Computed values

DFT (LDA) predicts that Ta3Se12I [P4/mnc] (remark: doubtful: it includes the strain energy of another functional's geometry) has an enthalpy of formation of -0.6 eV/atom.